Computed values

crystal	symmetry	case	functional	remark	ΔE_f [eV]
Cs2Sb	Pnma	neutral Cs vacancy (11-fold site), 48-atom cell, Cs-rich	DFT-LDA	doubtful: it includes the strain energy of another functional's geometry	1.2